Zn$_{2}$SnAs$_{3}$ in Cm by MACE-MPA-0 (machine-learned potential) => enthalpy of formation -0.2 eV atom⁻¹
CsNaBi$_{3}$ in Fmmm by PET-OMAD-S (machine-learned potential) => enthalpy of formation -0.2 eV atom⁻¹
Mn$_{2}$Pb in P$\bar{6}$2m by SCAN+rVV10 (remark: doubtful: it includes the strain energy of another functional's geometry) => enthalpy of formation 0.3 eV atom⁻¹
Pb$_{3}$SeTe$_{2}$ in I4/mmm by WC => enthalpy of formation -0.4 eV atom⁻¹
Y3RhZn2 in P4/mmm by MS-B86bl => enthalpy of formation -0.5 eV atom⁻¹
Mg$_{3}$Co$_{4}$Ga in P4/mmm by DFT (r2SCAN) (remark: doubtful: it relaxed to a cell whose proportions differ from the given one's by over 8%) => enthalpy of formation 0.1 eV atom⁻¹
HgAs$_{2}$ in Pna2$_{1}$ by DFT (PBEsol) => enthalpy of formation 0.1 eV atom⁻¹
Na$_{6}$H$_{2}$ClF$_{3}$ in Cm by SevenNet-0 (machine-learned potential) => enthalpy of formation -1.7 eV atom⁻¹
Cd$_{4}$Hg$_{3}$S$_{6}$Se in R3m by hybrid DFT (HSE06) => enthalpy of formation -0.5 eV atom⁻¹
RuTi$_{2}$O$_{6}$ in P312 by DFT (PBEsol) => enthalpy of formation -2.4 eV atom⁻¹
TaV$_{2}$Ni$_{6}$Mg$_{3}$ in Cmmm by AM05 (remark: doubtful: it includes the strain energy of another functional's geometry) => enthalpy of formation -0.1 eV atom⁻¹
Hf$_{3}$B$_{2}$ in P4/mbm by hybrid DFT (HSE06) => enthalpy of formation -0.4 eV atom⁻¹
PbCd$_{2}$Se$_{3}$ in P2$_{1}$/m by DFT (LDA) (remark: doubtful: it includes the strain energy of another functional's geometry) => enthalpy of formation -0.4 eV atom⁻¹
PtNi$_{7}$B$_{4}$ in Cmm2 by optB86b-vdW (remark: doubtful: it includes the strain energy of another functional's geometry) => enthalpy of formation -0.3 eV atom⁻¹
W$_{5}$Al$_{2}$C$_{3}$ in R$\bar{3}$m by hybrid DFT (HSE06) => enthalpy of formation 0.1 eV atom⁻¹
NiPt$_{4}$Ag$_{3}$ in P3m1 by DFT (r2SCAN) (remark: doubtful: it includes the strain energy of another functional's geometry) => enthalpy of formation 0.1 eV atom⁻¹
NbSn$_{3}$S$_{2}$Se$_{6}$ in P2/m by rev-vdW-DF2 => enthalpy of formation -0.5 eV atom⁻¹
CrMnAs$_{2}$ in Pmn2$_{1}$ by DFT (r2SCAN) (remark: doubtful: it includes the strain energy of another functional's geometry) => enthalpy of formation -0.2 eV atom⁻¹
AgNbWO$_{6}$ in P$\bar{4}$2$_{1}$m by MS2 (remark: doubtful: it includes the strain energy of another functional's geometry) => enthalpy of formation -2.0 eV atom⁻¹
Ti2MoSiGe5 in C2 by RPA@r²SCAN => enthalpy of formation -0.3 eV atom⁻¹
Ru$_{3}$Ir$_{4}$Co in Amm2 by MS-PBEl (remark: doubtful: it includes the strain energy of another functional's geometry) => enthalpy of formation 0.0 eV atom⁻¹
MgScRhPt in P$\bar{4}$2m by DFT (r2SCAN) => enthalpy of formation -1.0 eV atom⁻¹
AuPS2 in Pm by rev-vdW-DF2 => enthalpy of formation -0.2 eV atom⁻¹
La2PdMgSb2O2 in P-4m2 by DFT (r2SCAN) => enthalpy of formation -2.1 eV atom⁻¹